Computed values

- Ba3GeO5 [P4/ncc, No. 130], (101) slab: DFT-r2SCAN surface energy per unit area 0.74 J/m²
- ZrTeO5 [C2/c, No. 15]: DFT-r2SCAN average volume per atom 12.7 Å^3/atom
- Mg9Zn10SnTe20 [I-4, No. 82], (110) slab: DFT-r2SCAN (remark: perhaps lowered by a distortion) surface energy per unit area 0.42 J/m²
- Rb2AsSe2 [P2_1/c, No. 14]: HSE06+D3 E_form -0.94 eV per atom
- Tl6W2TeO18 [P321, No. 150]: DFT-HSE06 computed smallest direct gap 1.95 eV, bandgap calculated with spin–orbit coupling (SOC) 1.95 eV
- ThCN [C2/m], (20-1) surface: DFT-r2SCAN surface energy per unit area 0.87 J/m²
- Mg4Sc5In3S16 [P2, No. 3], Mg on the In site (MgIn): the study of a defect (r2SCAN+rVV10, against HSE06's band edges) formation energy of the defect with the Fermi level at mid-gap, under growth conditions that favour it 0.27 eV
- HfNF [Pmmn, No. 59]: r2SCAN+rVV10 E_form -2.84 eV per atom